BaSO₄ (001) (baryte structure) covered by CuAu (101) / r²SCAN+rVV10 / film–substrate separation 2.34 Å